{"compound": "SrNiTeO6", "space_group": "P312", "method": "HSE06 hybrid DFT", "calculated widest band gap in the vicinity of the Fermi level [eV]": 3.305, "calculated energy separation between the highest filled and lowest empty states [eV]": 3.305}
{"compound": "CdGeN2", "space_group": "I-42d", "system": "Zn_Cd center, 1 in 10", "method": "HSE06 hybrid DFT", "calculated widest band gap in the vicinity of the Fermi level [eV]": 2.151, "calculated energy separation between the highest filled and lowest empty states [eV]": 2.151}
{"compound": "LiH2SeI", "space_group": "Pmma", "system": "As_Se center, 1 in 8", "method": "DFT (PBEsol)", "calculated widest band gap in the vicinity of the Fermi level [eV]": 1.886, "calculated energy separation between the highest filled and lowest empty states [eV]": 0.854}
{"compound": "beta-GaS", "system": "Zn_S center, 6.25% Zn", "method": "TASK", "calculated widest band gap in the vicinity of the Fermi level [eV]": 0.457, "calculated energy separation between the highest filled and lowest empty states [eV]": 0.000, "experiment": "undoped GaS (P63/mmc): band gap 2.5 eV"}